First-principles data

Task: estimate the HSE06 result for a germanium–germanium defect pair (Ge_Zr–Ge_Zr) in monoclinic O₂Zr [#14] (charge +1, spin 1/2, about Ci symmetry, nucleus: Zr with 7 O at 2.03 to 2.44 Å, 3.92 Å from the atom with the most spin, mean of 2 alike) (remark: the isotropic part is numerically unsure by about 3 MHz; the isotropic part lacks core polarization).
Answer: isotropic hyperfine parameter a for zirconium-91 -1.36 MHz